Task: estimate the r²SCAN result for LiTi3N4 [Pm-3m].
Answer: lowest optical vibration at Γ 202 cm⁻¹ and highest vibration at Γ, without the longitudinal shift 616 cm⁻¹

Task: estimate the r2SCAN+rVV10 result for InGeSiP [#25].
Answer: lowest optical vibration at Γ 56 cm⁻¹, highest vibration at Γ, with the longitudinal shift 449 cm⁻¹ and polar coupling factor 1/ε∞ − 1/ε0 0.0101

Q: What does r²SCAN give for ScNb3O6 [#148]?
A: The lowest optical vibration at Γ is 129 cm⁻¹.

Task: estimate the r²SCAN result for Gd9Ti6TaO28 [#1].
Answer: lowest optical vibration at Γ 35 cm⁻¹